DFT results

reaction HI* → H* + I* on Ru(0001) precovered with 2.9 tmm per nm², 1.02 nm² cell, tmm: trimethylenemethane; rev-vdW-DF2 (remark: this method missed its lab check on clean surfaces' barriers; the clean surface's value is doubtful; it binds differently on the clean surface); energy of the transition state less that on the clean surface, both relative to the gas: 0.75 eV
the reaction H2* → 2 H* on Rh(211) precovered with 2.2 (Cp) per nm², 1.78 nm² cell; RPBE//rev-vdW-DF2 (remark: the layer rearranges into a higher form than its reference, and a lower one may exist; the clean surface's cell may differ in width); energy of the transition state less that on the clean surface, both relative to the gas: 1.24 eV
SiH(CH₃)₃(a) → SiH(CH₃)₂(a) + CH₃(a) on Mo(110) precovered with 2.9 × 10¹⁴ (CH₃)₃CN/cm², 1.75 nm² cell; rev-vdW-DF2 (remark: this method missed its lab check on clean surfaces' barriers; only an estimate, as no saddle converged; the clean surface's cell may differ in width); energy of the transition state less that on the clean surface, both relative to the gas: 0.35 eV
CH₃CH₂I* decomposition to CH₃CHI* + H* over Ir(111) in the presence of coadsorbed ethylcyclopentadienyl (EtCp) at 1.9 nm⁻², 1.61 nm² cell; RPBE//rev-vdW-DF2 (remark: a reactant or product has no intact minimum; the clean surface's cell may differ in width); energy of the transition state less that on the clean surface, both relative to the gas: 0.80 eV
the reaction Ti(C6H6)2* → Ti(C6H6)* + C6H6* on Si-terminated C54-TiSi2(111) precovered with 7.7 CH3 per nm², 1.82 nm² cell; rev-vdW-DF2 (remark: this method missed its lab check on clean surfaces' barriers; the surface itself rearranges; it binds differently on the clean surface; the clean surface's value is doubtful); energy of the transition state less that on the clean surface, both relative to the gas: 1.68 eV
reaction SiH3CH3* → SiH2CH3* + H* on Si-terminated IrSi(011) (axes b < a < c) precovered with 8.9 CH3 per nm², 1.57 nm² cell; rev-vdW-DF2 (remark: this method missed its lab check on clean surfaces' barriers; the layer has a lower arrangement that the search missed; counts from the reactant's rearranged layer; the top may be too high, as its layer is in a higher form than the reactant's; the clean surface's value is doubtful); energy of the transition state less that on the clean surface, both relative to the gas: 2.15 eV
the reaction SiH3Cl* → SiH3* + Cl* on Si-terminated tetragonal MoSi2(112) precovered with 9.7 CO per nm², 1.24 nm² cell; RPBE//rev-vdW-DF2 (remark: the layer has a lower arrangement that the search missed; the surface itself rearranges; counts from the reactant's rearranged layer; the top may be too high, as its layer is in a higher form than the reactant's; may include a further rebuilding of the surface; only an estimate, as no saddle converged; it binds differently on the clean surface); energy of the transition state less that on the clean surface, both relative to the gas: 2.58 eV
loss of O from CH₃C(C)O* giving CH₃CC* + O* on Si-terminated MnP-type RhSi(011), axes b < a < c, pre-dosed with 15.2 Si per nm², 1.58 nm² cell; optB88-vdW//rev-vdW-DF2 (remark: the same calculation in rev-vdW-DF2 missed its lab check on clean surfaces' barriers; the barrier may be too high, as the path starts above the reactants' lowest state; the surface itself rearranges; the clean surface was searched harder than the layer); energy of the transition state less that on the clean surface, both relative to the gas: -0.61 eV